{"formula": "rhombohedral Al2Nb2Ti3", "sg": "R-3m, rhombohedral", "xc": "HSE06", "calculated band gap [eV]": 0.0}
{"formula": "trigonal AsHfMo", "sg": "P31m, trigonal", "case": "O_i× center, 27-atom cell", "xc": "WC", "density of states within about 0.4 eV of the Fermi level [states/eV per atom]": 0.411}
{"formula": "MgNi6Ge6", "sg": "P6/mmm", "xc": "PBEsol", "calculated band gap [eV]": 0.0}
{"formula": "trigonal SSe2Sr3", "sg": "P-3m1, trigonal", "xc": "r2SCAN", "mean electron effective mass [m_e]": 0.40}
{"formula": "ScHf3Zn8", "sg": "P3m1", "case": "neutral Hf vacancy (next to 4 Hf and 12 Zn), 36-atom cell", "xc": "PBEsol", "density of states within about 0.4 eV of the Fermi level [states/eV per atom]": 0.804}
{"formula": "orthorhombic PdRh5Y6", "sg": "Cmmm, orthorhombic", "xc": "r2SCAN", "lattice constant a [Å]": 4.837, "lattice constant b [Å]": 14.51, "lattice constant c [Å]": 6.897, "density [g/cm³]": 7.922, "mean distance to the nearest neighbour [Å]": 2.956, "shortest distance between two atoms [Å]": 2.949}
{"formula": "cubic Ag3Se4V", "sg": "P-43m, cubic", "case": "Vac_Se× center, 32-atom cell", "xc": "DD-PBE0", "calculated widest gap near the Fermi level [eV]": 1.700, "calculated gap between filled and empty levels [eV]": 1.700}
{"formula": "orthorhombic HfNb6Ta", "sg": "Amm2, orthorhombic", "case": "Mn_Ta center, 16.7% Mn", "xc": "WC", "density of states within about 0.4 eV of the Fermi level [states/eV per atom]": 1.358}